Calculated properties

PBEsol ΔSCF on r2SCAN+rVV10 geometries run on TaN(100) (cubic, clean, distorted), surface Ta atom (bonded to 5 N, and to Sn of the adsorbate; 0.6 Å below the adsorbate-free surface's top heavy atom) beside reacted SnCl4 (split into Cl2Sn (on Ta) and 2 × Cl (on Ta)), adsorbed at an areal density of 0.65/nm² (remark: its lab check passed, but had no case like this; the thin slab distorts; the surface is metastable, as it has a lower form; the slab is probably too thin, so it may be 0.4 eV off; other products may be lower) finished: tantalum 4f7/2 core-electron binding energy shift (ΔCEBE) from the same level in the substrate = -0.60 eV